First-principles data

* MoW3Se2Te6, sheet: PBEsol mixing enthalpy ΔH_mix with respect to W₂SeTe₃ and Mo₂SeTe₃ in the same 2D structure 1.310 meV atom⁻¹